compound; space group; system; functional; remark; E_vac − E_F [eV]
Hf₃Zn₂In; -; slab model of the (101) surface, ~12 Å thick ({301} of the parent tetragonal lattice), outermost Zn replaced by Cu; AM05; -; 3.70
monoclinic Sc₃Ir₂Ga₄; C2/m; (100) surface plane, t_film = 8.5 Å; r²SCAN; -; 4.15
tetragonal Mg₃La₄Ge; P4/mmm; (110) surface plane, t_film = 5.6 Å; HSE06; -; 3.32
MoReS3Se; P2/m; sheet, 1 layer; rev-vdW-DF2; doubtful; 4.58
rhombohedral In₂Ga₂STe₃; R3m; (112̄0) surface plane, t_film = 8.3 Å; PBEsol; -; 4.45
orthorhombic Y₂PdCuAl₄; Amm2; (010) surface plane, t_film = 8.5 Å; AM05; -; 3.55
ZrAuZn₂; -; slab model of the (110) surface, thickness of about 9 Å, with substitution of the outermost Zn by Cd; r²SCAN; -; 3.88
orthorhombic AgCuAu₂Sn₂; Cmme; (010) surface plane, t_film = 13.3 Å; PBEsol; -; 4.59
tetragonal SrCuGe; I4₁md; (110) surface plane, t_film = 12.1 Å; r²SCAN; -; 3.38
AuAg4; I4/mmm; (101) surface, 8.5 Å film; r²SCAN+SOC; -; 4.25
rhombohedral BaZrP₂; R3̄m; (112̄0) surface plane, t_film = 5.9 Å; TM; -; 3.37
tetragonal Ba₃Ca₄; I4/mmm; (001) surface plane, t_film = 15.5 Å; r²SCAN; -; 2.21
tetragonal Rb₂RuCl₅Br; I4mm; (100) surface plane, t_film = 3.5 Å; WC; -; 5.36
ScAlGe; C2/m; (100) surface, 16.4 Å film; HSE12+SOC; -; 3.50
tetragonal Co₃PtNi₂; I4₁/amd; (001) surface plane, t_film = 10.5 Å; SOGGA; -; 4.74
Y₂C; -; slab model of the (001) surface, thickness of about 8 Å, with substitution of the outermost Y by Lu; r²SCAN; -; 2.86